crystal & space group & case & functional & remark & result \\
\hline
ordered Ir$_{2}$Ge$_{0.5}$Si$_{0.5}$ & P4/mmm, #123 & - & MACE-MPA-0 (machine-learned potential) & - & lowest ω$_{opt}$(Γ) (< 0 if imaginary) 94.50 cm^-1 \\
PdRh$_{3}$Y$_{4}$ & P4/mmm, #123 & - & PET-OMat-S (machine-learned potential) & - & lowest ω$_{opt}$(Γ) (< 0 if imaginary) 78.90 cm^-1 \\
W$_{3}$VCN$_{3}$ & P3m1, #156 & - & SevenNet-l3i5 (machine-learned potential) & - & lowest ω$_{opt}$(Γ) (< 0 if imaginary) -26.12 cm^-1 \\
In$_{3}$NiLa & I$\bar{4}$m2, #119 & - & DFT-PBEsol & - & lowest ω$_{opt}$(Γ) (< 0 if imaginary) -30.64 cm^-1 \\
Ag$_{2}$Te$_{2}$Se & C2/m, #12 & +2.4% shear strain between [100] and [010] & DFT-HSE06 & - & lowest ω$_{opt}$(Γ) (< 0 if imaginary) 37.37 cm^-1 \\
Ca2N2F & C2/c & -2% biaxial strain in the (001) plane & DFT-PBEsol & - & lowest ω$_{opt}$(Γ) (< 0 if imaginary) 141.0 cm^-1 \\
HfTiCN & P4mm, #99 & - & DFT-PBEsol & - & lowest ω$_{opt}$(Γ) (< 0 if imaginary) 107.0 cm^-1; phonon-limited in-plane resistivity ρ$_{ab}$ at 300 K 16.09 micro-ohm cm; phonon-limited electrical resistivity ρ$_{c}$ at 300 K 42.73 micro-ohm cm; electron-phonon interaction constant lambda 0.437; electron mean free path λ (300 K) 7.400 nm \\
KLi2F3 & I4/mmm & - & DFT-PBEsol & - & lowest ω$_{opt}$(Γ) (< 0 if imaginary) 91.97 cm^-1; ε$_{∞}$ (isotropic average) 2.075; orientationally averaged refractive index in the long-wavelength limit 1.440; birefringence (n$_{e}$ − n$_{o}$) 0.001 \\
Ru2C & Pnnm & - & DFT-r2SCAN & - & lowest ω$_{opt}$(Γ) (< 0 if imaginary) 102.5 cm^-1 \\
SrMoF6 & P312 & - & DFT-PBEsol & doubtful: two programs disagree under PBEsol & lowest ω$_{opt}$(Γ) (< 0 if imaginary) -40.79 cm^-1 \\
Ga$_{3}$Ir$_{3}$TiHf$_{2}$Mg$_{3}$ & Imm2, #44 & +3.6% biaxial strain in the (001) plane, other dimensions held & DFT-PBEsol & - & lowest ω$_{opt}$(Γ) (< 0 if imaginary) 48.44 cm^-1 \\
ordered Zr$_{0.5}$Ti$_{0.5}$Te$_{2}$ & P2/m, #10 & +5.4% shear strain between [010] and [100] & DFT (LDA) & - & lowest ω$_{opt}$(Γ) (< 0 if imaginary) 81.57 cm^-1 \\
CdThNAs & R$\bar{3}$m, #166 & +1.5% uniaxial strain along [11-20], other dimensions held & SevenNet-0+D3(BJ) (machine-learned potential) & - & lowest ω$_{opt}$(Γ) (< 0 if imaginary) 54.30 cm^-1 \\
CaB$_{2}$GeO$_{6}$ & R$\bar{3}$, #148 & - & PET-OMat-S (machine-learned potential) & - & lowest ω$_{opt}$(Γ) (< 0 if imaginary) 172.7 cm^-1; Tr(κ$_{L}$)/3 at 300 K 9.965 W/m·K; lattice thermal conductivity κ$_{⊥}$ (normal to c) at 300 K 11.49 W/m·K; lattice thermal conductivity κ$_{L}$ along c at 300 K 6.904 W/m·K; Tr(κ$_{L}$)/3 at 300 K with zero isotopic mass variance 10.16 W/m·K \\
PbSn$_{3}$Co$_{2}$ & Fmm2, #42 & at 8 GPa & DFT (LDA) & - & lowest ω$_{opt}$(Γ) (< 0 if imaginary) 105.9 cm^-1 \\
AlAgSe$_{2}$ & P3m1, #156 & - & MACE-MPA-0+D3(BJ) (machine-learned potential) & - & lowest ω$_{opt}$(Γ) (< 0 if imaginary) 45.72 cm^-1 \\
CdAl2S4 & P-42m & on the lattice of MgAl2S4 & MACE-MPA-0 (machine-learned potential) & - & lowest ω$_{opt}$(Γ) (< 0 if imaginary) 76.02 cm^-1 \\
RuTi$_{3}$ & Immm, #71 & -1% biaxial strain in the (001) plane & DFT-PBEsol & - & lowest ω$_{opt}$(Γ) (< 0 if imaginary) 172.6 cm^-1 \\
Be5STe4 & R3m & +2% biaxial strain in the (10-10) plane, other dimensions held & SevenNet-l3i5 (machine-learned potential) & - & lowest ω$_{opt}$(Γ) (< 0 if imaginary) 39.30 cm^-1 \\
MgCdZn4O6 & Pmm2 & - & DFT-PBEsol & - & lowest ω$_{opt}$(Γ) (< 0 if imaginary) 52.30 cm^-1 \\
BaMnAs & P4/nmm & - & DFT-PBEsol & - & lowest ω$_{opt}$(Γ) (< 0 if imaginary) 62.49 cm^-1 \\
ordered Zr$_{0.5}$Ti$_{0.5}$NiGe$_{2}$ & P4mm, #99 & at 10 GPa & PET-OMat-S (machine-learned potential) & - & lowest ω$_{opt}$(Γ) (< 0 if imaginary) 106.5 cm^-1 \\
Al$_{3}$NP$_{2}$ & Imm2, #44 & - & DFT-r2SCAN & - & lowest ω$_{opt}$(Γ) (< 0 if imaginary) 159.8 cm^-1; Tr(κ$_{L}$)/3 at 300 K 51.76 W/m·K; Tr(κ$_{L}$)/3 at 300 K with zero isotopic mass variance 51.76 W/m·K \\
Bi$_{2}$O$_{2}$Te & I4/mmm, #139 & +3% uniaxial strain along [001], other dimensions held & PET-MAD-S 1.6 (machine-learned potential) & - & lowest ω$_{opt}$(Γ) (< 0 if imaginary) 13.03 cm^-1 \\